Simulation summary

When LuOF (R-3m) is calculated with r²SCAN, the shear modulus G is 72 GPa and the Young's modulus is 188 GPa.
We ran r²SCAN on Zr4SiC2 (Cmcm) and found that its shear modulus G is 103 GPa and its Young's modulus is 256 GPa.
We ran r²SCAN on MoSi62N (R3m) and found that its shear modulus G is 65 GPa and its Young's modulus is 159 GPa.
When cubic TiNi₄Cd (F4̄3m) is calculated with r²SCAN, the shear modulus G is 83 GPa and the Young's modulus is 217 GPa.
When Ta3GaC2 (P63/mmc) is calculated with r²SCAN, the shear modulus G is 160 GPa and the Young's modulus is 394 GPa.
When tetragonal Sc₈ThN₉ (I4/mmm) is calculated with GGA-PBEsol, the shear modulus G is 136 GPa and the Young's modulus is 332 GPa.
We ran r²SCAN on AlCr2VO6 (R3) and found that its shear modulus G is 99 GPa and its Young's modulus is 260 GPa.
When LiY2SbO6 (R3) is calculated with r²SCAN, the shear modulus G is 64 GPa and the Young's modulus is 164 GPa.
When skutterudite FeSb₃ is calculated with r²SCAN, the shear modulus G is 51 GPa and the Young's modulus is 123 GPa.
When Ba27O26(O2) (I4/mmm) is calculated with r²SCAN, the shear modulus G is 37 GPa and the Young's modulus is 95 GPa.
When monoclinic Zn₂₃PdO₂₄ (C2/m) is calculated with r²SCAN, the shear modulus G is 69 GPa and the Young's modulus is 183 GPa.
We ran r²SCAN+rVV10 on Sc5AsS4 (Immm) and found that its shear modulus G is 63 GPa and its Young's modulus is 157 GPa.
When NaCuSe (P4/nmm) is calculated with r²SCAN, the shear modulus G is 23 GPa and the Young's modulus is 60 GPa.
When tetragonal CaLa₂Ga (P4/mmm) is calculated with r²SCAN, the shear modulus G is 23 GPa and the Young's modulus is 57 GPa.
When cubic Ba₂CdIn (Fm3̄m) is calculated with r²SCAN, the shear modulus G is 14 GPa and the Young's modulus is 35 GPa.
When triclinic Tl₄Ca₈FeTiNb₁₀O₃₉ (P1) is calculated with r²SCAN+U, the shear modulus G is 36 GPa and the Young's modulus is 92 GPa.
We ran r²SCAN+U on triclinic CuMn₇Si₁₆O₄₀ (P1) and found that its shear modulus G is 83 GPa and its Young's modulus is 208 GPa.
When triclinic Ca₄Sc₇HfZr₄AsS₂₃ (P1) is calculated with r²SCAN, the shear modulus G is 32 GPa and the Young's modulus is 79 GPa.
When orthorhombic Na₂RhN (Immm) is calculated with r²SCAN, the shear modulus G is 29 GPa and the Young's modulus is 74 GPa.
We ran r²SCAN+rVV10 on tetragonal CaSnAs (P4/nmm) and found that its shear modulus G is 28 GPa and its Young's modulus is 71 GPa.
When tetragonal Sr₄As₂O (I4/mmm) is calculated with r²SCAN+rVV10, the shear modulus G is 37 GPa and the Young's modulus is 90 GPa.
When orthorhombic Ca₃Cu₁₂NiO₁₆ (Fmm2) is calculated with r²SCAN, the shear modulus G is 57 GPa and the Young's modulus is 154 GPa.
When PdPtS2 (P42/m) is calculated with r²SCAN+rVV10, the shear modulus G is 44 GPa and the Young's modulus is 121 GPa.
We ran r²SCAN+rVV10 on cubic KIn₃Te₅ (P2₁3) and found that its shear modulus G is 13 GPa and its Young's modulus is 33 GPa.
We ran r²SCAN on Hf2ZrB6 (P6/mmm) and found that its shear modulus G is 246 GPa and its Young's modulus is 558 GPa.
We ran r²SCAN on orthorhombic La₄Zn₃O₉ (Pnma) and found that its shear modulus G is 50 GPa and its Young's modulus is 130 GPa.
We ran r²SCAN on hexagonal ZrIrAs (P6₃mc) and found that its shear modulus G is 63 GPa and its Young's modulus is 168 GPa.
When orthorhombic KCuSe (Pnma) is calculated with r²SCAN+rVV10, the shear modulus G is 7 GPa and the Young's modulus is 18 GPa.
When hexagonal CsTa₃Mo₆Si₁₈N₃₆ (P6̄m2) is calculated with r²SCAN, the shear modulus G is 43 GPa and the Young's modulus is 109 GPa.
When monoclinic SrHg₃Ru₄O₁₂ (C2/m) is calculated with r²SCAN, the shear modulus G is 20 GPa and the Young's modulus is 55 GPa.
When orthorhombic Cu₃Ge (Cmcm) is calculated with r²SCAN, the shear modulus G is 51 GPa and the Young's modulus is 136 GPa.
We ran r²SCAN on monoclinic Hf₅NbS₈ (Pm) and found that its shear modulus G is 45 GPa and its Young's modulus is 115 GPa.